PBEsol predicts that TiWMoC2 in R3m, #160 has a DOS near E_F (about ±0.2 eV) of 0.665 states/eV per atom.
PET-MAD-S 1.6 (machine-learned potential) predicts that Na2Ni2CS in P4mm, #99 (-2% biaxial strain in the (001) plane) (remark: doubtful: it relaxed to a cell whose proportions differ from the given one's by over 8%) has a volume per atom of 17.9 Å³/atom.